Computed values

formula	symmetry	method	density of electronic states g(E) within roughly 0.2 eV on either side of the Fermi level [states/eV per atom]
Ta1 W4	R-3m	SCAN	0.369